Compound & System & Theory & Remark & Solute segregation energy, referenced to a substitutional site in bulk Mo (negative values favour segregation) [eV] \\
\hline
Ag at the Σ11 (332) symmetric tilt grain boundary about [1-10] in bcc Mo & X_Mo substitutional at the GB, distance to GB plane 2.5 Å, one X atom per 0.93 nm² & r²SCAN & this method missed its lab check & -0.81 \\